{"compound": "Pb3Cd3S2Se4", "space_group": "P-3m1", "method": "PET-OMat-S (machine-learned potential)", "remark": "without LO-TO splitting", "highest zone-center phonon [cm-1]": 228}
{"compound": "Ni2In", "space_group": "C2/m", "method": "MACE-MPA-0 (machine-learned potential)", "remark": "without LO-TO splitting", "highest zone-center phonon [cm-1]": 214}
{"compound": "FeMg6Ge2", "space_group": "P-62m", "method": "MACE-MPA-0 (machine-learned potential)", "remark": "without LO-TO splitting", "highest zone-center phonon [cm-1]": 246}
{"compound": "HfW3C2N2", "space_group": "R-3m", "method": "PET-OMat-S (machine-learned potential)", "remark": "without LO-TO splitting", "highest zone-center phonon [cm-1]": 624}
{"compound": "CrPd2Zn6", "space_group": "C2/m", "method": "MACE-MPA-0 (machine-learned potential)", "remark": "without LO-TO splitting", "highest zone-center phonon [cm-1]": 196}
{"compound": "CuTlSe2", "space_group": "P-4m2", "method": "BEEF-vdW", "remark": "without LO-TO splitting", "highest zone-center phonon [cm-1]": 157}
{"compound": "Y3PdIn5", "space_group": "P-62m", "method": "MACE-MPA-0 (machine-learned potential)", "remark": "without LO-TO splitting", "highest zone-center phonon [cm-1]": 148}
{"compound": "Pb4Sn2STe5", "space_group": "P3m1", "method": "DFT-PBEsol", "remark": "without LO-TO splitting", "highest zone-center phonon [cm-1]": 181}
{"compound": "C34H42N6NiS4", "space_group": "P-1", "method": "rVV10", "remark": "doubtful: the cell isn't fully relaxed; without LO-TO splitting", "highest zone-center phonon [cm-1]": 3155}
{"compound": "Na2HgSnCl6", "space_group": "R3", "method": "DFT-PBEsol", "remark": "without LO-TO splitting", "highest zone-center phonon [cm-1]": 232}
{"compound": "TaWN", "space_group": "P4/nmm", "method": "MACE-MPA-0 (machine-learned potential)", "remark": "without LO-TO splitting", "highest zone-center phonon [cm-1]": 362}
{"compound": "Zr2Sn2S5Se3", "space_group": "P3m1", "method": "PET-OMat-S+D3(BJ) (machine-learned potential)", "remark": "without LO-TO splitting", "highest zone-center phonon [cm-1]": 342}